First-principles data

Compound & Space group & System & Functional & Largest lasting moment of a d shell in the paramagnet [μB] & Largest instantaneous moment of a d shell [μB] \\
\hline
BiFe₂SbO₈ & Immm & +2.4% [100] uniaxial strain & PBEsol+DMFT & 4.704 & 4.732 \\
InRhTiMg & F-43m & - & PBEsol+DMFT & 0.074 & 1.679 \\